Computed values

Crystal; Space group; Method; Remark; Result
Zr3Al3C (zirconium aluminum carbide); #227; r²SCAN; -; "Im ε_inter at ħω = 0.5 eV 77; Im ε_inter at ħω = 0.75 eV 39; Im ε_inter at ħω = 1 eV 32; Im ε_inter at ħω = 1.25 eV 26; Im ε_inter at ħω = 1.5 eV 18; Im ε_inter at ħω = 2 eV 17"
BaSrGa2Si2; P-3m1; r²SCAN; -; bulk modulus 56 GPa
ordered Ta0.5Nb0.5Pt7; #123; r²SCAN; -; "PDOS(EF) of tantalum 5d orbitals per eV per atom of Ta 0.30; PDOS(EF) of niobium 4d orbitals per eV per atom of Nb 0.38; PDOS(EF) of platinum 5d orbitals per eV per atom of Pt 0.78"
CePaN2Se; #107; r²SCAN; -; "site-projected magnetic moment of Ce 0.76 Bohr magnetons; site-projected magnetic moment of Pa 0.09 Bohr magnetons"
intermetallic PrGa; #63; r²SCAN; -; "PDOS(EF) of praseodymium 5d orbitals per eV per atom of Pr 1.08; PDOS(EF) of gallium 4s orbitals per eV per atom of Ga 0.011; PDOS(EF) of gallium 4p orbitals per eV per atom of Ga 0.46"
Ra2SbI; #166; r²SCAN+rVV10; -; "conduction-band density-of-states effective mass 1.0 m_0; effective density of states at the conduction band edge at 300 K 2.6e+19 per cm³; spacing of the two lowest CBs 1.62 eV; mh* 3.0 m_0; density-of-states mass md* for holes 9.3 m_0; Nv at 300 K 7.1e+20 per cm³"
Ba3Pt7B2 (barium platinum boride); #166; r²SCAN; -; "lightness (L*) 74; a* coordinate in CIELAB color space 3; color parameter b* 2; C* (CIELAB color) 3"
Cs2KGaI4 (cesium potassium gallium iodide); #10; r²SCAN+rVV10; -; "effective mass of electrons along the crystallographic b axis 0.32 m_0; effective mass of electrons at an angle of 14° to [101] 0.78 m_0; effective mass of electrons at an angle of 12° to [10−1] 3.4 m_0"
cupric tungstate; #2; r²SCAN; -; magnetic moment 0.0 μ_B/atom
intermetallic YAuIn; #189; r²SCAN; -; "per-atom electron population of the occupied In(5p) states 2.4; centre of gravity of the occupied In 5p states with respect to the Fermi energy -2.78 eV"
intermetallic Ag3Au4Ga4; #2; r²SCAN; -; "Im ε_inter at ħω = 0.5 eV 106; Im ε_inter at ħω = 0.75 eV 79; Im ε_inter at ħω = 1 eV 65; Im ε_inter at ħω = 1.25 eV 42; Im ε_inter at ħω = 1.5 eV 29; Im ε_inter at ħω = 2 eV 18"
Ba2TbAg5S6; C2/m; r²SCAN shifted to the HSE06 gap; 4f levels left out; "calculated absorption onset energy minus bandgap 0.26 eV; direct absorption onset at α = 10 μm⁻¹ 3.24 eV; direct optical absorption coefficient α at λ = 589 nm 0.00 per μm; ideal solar cell efficiency for a 0.5 μm thick absorber with direct absorption only 10.6 %"